Cs2NiF5 (P4/mmm), -3.6% uniaxial strain along [001] / PBEsol+U / magnetic moment per atom 0.0 Bohr magnetons per atom
AgCuSc₂Se₄ (I4̄2m, No. 121), [001] axis strained uniaxially by +1.5% / PBEsol / V/N 25 Å³/atom
SrPtF (R-3m) / PET-MAD-S 1.6 (machine-learned potential) / formation energy per atom -2.5 eV/atom
GaLi₂Pt (F4̄3m, No. 216) / PBEsol / electronic density of states near the Fermi level (within about 0.2 eV) 0.335 states/eV per atom / mean magnitude of the group velocity on the Fermi surface 8.760 10⁵ m/s / direction-averaged Drude plasma frequency 7.425 eV / ρ × λ (directional average) 8.540 10⁻¹⁶ Ω m²
S₂SeSr₄Te (Cmmm, No. 65) / r2SCAN+rVV10 / V/N 31 Å³/atom
Nb₂RhV (P4/mmm, No. 123), (001) plane strained biaxially by +1.5% / r2SCAN / strain perpendicular to the (001) plane -1.399 %
CaCuP (P6₃/mmc, No. 194) / r2SCAN / V/N 18 Å³/atom
MgMoSe₄ (P2/c, No. 13) / PBEsol / electronic density of states near the Fermi level (within about 0.4 eV) 0.468 states/eV per atom / modulus of rigidity (Hill average) 14.76 GPa / E_VRH 40.49 GPa / Poisson's ratio (Voigt–Reuss–Hill average) 0.372 / v_L (polycrystal) 3.699 km/s / S-wave velocity of the polycrystalline material 1.669 km/s
Al₂Fe₃Sn (P3̄m1, No. 164) / LDA / electronic density of states near the Fermi level (within about 0.2 eV) 1.063 states/eV per atom / spin polarization near the Fermi level -38.55 % / largest local magnetic moment (spin contribution) 0.357 Bohr magnetons
TiNbCuAl5 (P4/mmm) / PBEsol / formation energy per atom -0.3 eV/atom
Sr2CrO2Cl2 (I4/mmm), on the lattice of Sr2CoO2Cl2 / r2SCAN / nearest-neighbor distance averaged over all atoms 2.422 Å / average Cr-site bond length (4 nearest neighbors) 2.016 Å
InGaSb2 (R3m) / LDA / V/N 31 Å³/atom
Al₂LaMgZn₂ (P3̄m1, No. 164) / WC / V/N 20 Å³/atom
rocksalt ClTl (Fm3̄m, No. 225) / PBEsol / compression modulus 23 GPa [experimental value: ClTl (Pm-3m): bulk modulus = 23.6 GPa]
AuNd₂Si₂Zn (P6̄m2, No. 187) / HSE03 (remark: doubtful: the cell isn't fully relaxed) / calculated energy gap 0.0 eV
GeNbPt (P2₁/m, No. 11) / PBEsol / electronic density of states near the Fermi level (within about 0.2 eV) 0.416 states/eV per atom / modulus of rigidity (Hill average) 74.50 GPa / E_VRH 198.2 GPa / Poisson's ratio (Voigt–Reuss–Hill average) 0.330 / v_L (polycrystal) 4.831 km/s / S-wave velocity of the polycrystalline material 2.433 km/s
Cu₃Sc₃Se₈Si (P4̄, No. 81), under biaxial strain of -3.6% in the (001) plane, other dimensions fixed / r2SCANh / calculated energy gap 2.1 eV
CdMg2STe2 (C222) / HSE06 / calculated minimum direct band gap 1.434 eV / reciprocal of the direction-averaged inverse hole effective mass 0.446 m₀
Zr2Se (P63/mmc), +1.5% biaxial strain in the (11-20) plane, other dimensions held / TM / electronic density of states near the Fermi level (within about 0.2 eV) 0.559 states/eV per atom / energy relative to the unstrained structure 8.305 meV per atom / mean in-plane normal stress in the tension-positive convention 4.028 GPa
BaPdSn (P63/mmc) / PBEsol (remark: without LO-TO splitting) / highest optical phonon frequency at Γ 184 1/cm
Cs3TeO4F (P-43m) / PBEsol / compression modulus 23 GPa
PtS (P42/mmc), -0.5% uniaxial strain along [100] / PBEsol (remark: without LO-TO splitting) / highest optical phonon frequency at Γ 478 1/cm
Ba₃O₉Sc₄ (R3̄, No. 148) / evGW@r2SCAN / calculated energy gap 5.6 eV
O₆Sr₃Y₂ (I4/mmm, No. 139) / SevenNet-0 (machine-learned potential) / lowest ω_opt(Γ) (< 0 if imaginary) -110.7 1/cm
InGa4P2As3 (R3m), -2.4% biaxial strain in the (0001) plane / r2SCANh / V/N 22 Å³/atom
Al₄PdSi (P4/mmm, No. 123) / HSE06 / lowest ω_opt(Γ) (< 0 if imaginary) 136.7 1/cm
GeZrSnO6 (Cm) / r2SCAN+D3(BJ)-ATM / m_e* 0.44 m₀
CuInO₄Si (Imma, No. 74) / PBEsol+D3(BJ) (remark: doubtful: it includes the strain energy of another functional's geometry) / formation energy per atom -1.8 eV/atom
Li2GaBS4 (I-4) / PBEsol+D3(BJ) / calculated energy gap 2.8 eV
CuIr₂Pt (Fm3̄m, No. 225) / r2SCAN / lowest ω_opt(Γ) (< 0 if imaginary) 60.23 1/cm
CaGeRh₃Si (P6̄m2, No. 187) / PBEsol / lowest ω_opt(Γ) (< 0 if imaginary) 82.09 1/cm
NbO₆ScSr₂ (C2/m, No. 12) / MACE-MPA-0+D3(BJ) (machine-learned potential) (remark: without LO-TO splitting) / highest optical phonon frequency at Γ 784 1/cm